| formula | space group | method | mass density [g/cm3] | average nearest-neighbor distance ⟨dNN⟩ [angstrom] | unit cell dimension a [angstrom] | lattice parameter b [angstrom] | lattice parameter c [angstrom] | Zr–neighbour distance averaged over the 6 closest atoms [angstrom] |
|---|---|---|---|---|---|---|---|---|
| Zr4C3S | Cmmm | r²SCAN | 6.300 | 2.363 | 6.927 | 9.700 | 3.397 | 2.429 |